Computed values

1. a-In2O3, In atom (bonded to 5 O; to 6 O without the defect; 2.68 Å from the defect) at an O vacancy (charge +2; the missing O was bonded to 4 In; nearest metals In at 2.1 Å, In at 2.3 Å, In at 2.6 Å, In at 2.7 Å and In at 3.3 Å): r2SCAN meta-GGA (remark: such values missed their lab check, which had only other elements; a learned potential made the glass) quadrupole coupling C_Q of ¹¹⁵In 213 MHz, field-gradient asymmetry η 0.35
2. amorphous In-Ga-Zn oxide (In:Ga:Zn = 3:2:1), In atom (bonded to 6 O at 2.12 to 2.49 Å) (the higher in coupling of 2 such), defect-free, quenched sample 3: HSE06 on r2SCAN geometries (remark: such values missed their lab check, which had only other elements; a learned potential made the glass; the sign means little, as η is near 1) quadrupole coupling C_Q of ¹¹⁵In 233 MHz